{"compound": "hexagonal Al2NP", "space_group": "P-6m2", "method": "LDA", "remark": "without LO-TO splitting", "top optical phonon [cm-1]": 724}
{"compound": "tetragonal Hf2SnSiO8", "space_group": "I-4m2", "method": "LAK", "remark": "doubtful", "hole mass (harmonic mean over directions) [m_e]": 3.596}